Computed values

[LAK with a full core hole on r2SCAN geometries] amorphous InGaZnO4, O atom (neighbours Ga at 1.85 Å (which has 4 O), Ga at 1.96 Å (5 O), In at 2.16 Å (5 O)), defect-free, quenched sample 1, 1 eV broadening, energy scale calibrated to ZnO's measured peak (remark: not checked against measurements; a learned potential made the glass): oxygen K-edge photoabsorption cross section at peak 1 of 2 = 1.25 Mb, cross section at the 2nd of 2 maxima in the O K-edge NEXAFS = 0.43 Mb